First-principles data

Formula  System  Theory  Remark  Thermochemical onset at 0 K [eV]
electron-induced heterolytic cleavage SF3Cl → SF2Cl⁺ + F⁻ in the gas phase  -  r2SCAN-D4//ωB97X-D3(BJ)  not checked against measurements  8.69
gas-phase ion-pair formation e⁻ + SnMe(OH)3 → SnMe(OH)2⁺ + OH⁻ + e⁻  -  ωB97M-V//ωB97X-D3(BJ)  not checked against measurements  9.42
gas-phase electron-impact dissociative ionization e + SO2F2 → SOF2⁺ + O + 2e  -  B2GP-PLYP-D3(BJ)//ωB97X-D3(BJ)  not checked against measurements  16.28
gas-phase dissociative ionization e⁻ + TaCl4(dmae) → TaCl3(dmae)⁺ + Cl + 2 e⁻  dmae: 2-dimethylaminoethoxo  PBE0-D3(BJ)//ωB97X-D3(BJ)  not checked against measurements  9.93
the gas-phase dissociative electron attachment e⁻ + CH2=CHCN → C2H3 + CN⁻  parent molecule: acrylonitrile  ωB97M-V//ωB97X-D3(BJ)  not checked against measurements  1.72
gas-phase dissociative ionization e⁻ + Si(iBu)Cl2 → SiCl2⁺ + iBu + 2 e⁻  -  PBE0-D3(BJ)//ωB97X-D3(BJ)  not checked against measurements  11.53
gas-phase ion-pair formation e⁻ + Ti(OiPr)4 → Ti(OiPr)3⁺ + OiPr⁻ + e⁻  -  ωB97M-V//ωB97X-D3(BJ)  not checked against measurements  8.75
the gas-phase ion-pair formation e⁻ + Pt(CO)2(SMe2) → Pt(CO)2⁻ + Me2S⁺ + e⁻  -  PBE0-D3(BJ)//ωB97X-D3(BJ)  not checked against measurements  8.22
the gas-phase dissociative electron attachment e⁻ + AsMe2Ph → AsMe2⁻ + Ph  -  PBE0-D3(BJ)//ωB97X-D3(BJ)  not checked against measurements  2.56
appearance of O⁺ from gaseous ReOCl3 under electron impact (co-products: ReCl3 + 2 e⁻)  -  ωB97M-V//ωB97X-D3(BJ)  not checked against measurements  19.93
the gas-phase ion-pair formation e⁻ + SiMe2(SiMe3) → SiMe2⁻ + SiMe3⁺ + e⁻  -  r2SCAN-D4//ωB97X-D3(BJ)  not checked against measurements  8.15
the gas-phase ion-pair formation e⁻ + CH2FCH=CH2 → CH2FCCH2⁺ + H⁻ + e⁻  parent molecule: 3-fluoropropene  B2GP-PLYP-D3(BJ)//ωB97X-D3(BJ)  not checked against measurements  12.13